Calculated properties

compound, symmetry, case, functional, result
SrZnO2, Pnma, at 12 GPa, HSE06, lowest optical phonon at the zone centre (negative if imaginary) 51.30 cm⁻¹
Sr₂Pd₂Ag intermetallic, #71, -, TM, formation energy -0.40 eV per atom
Mg4PbSiO8, P3m1, -, GGA-PBEsol, static dielectric constant 14.4
InGaBAs₃, #44, -, HSEsol, computed band gap 0.67 eV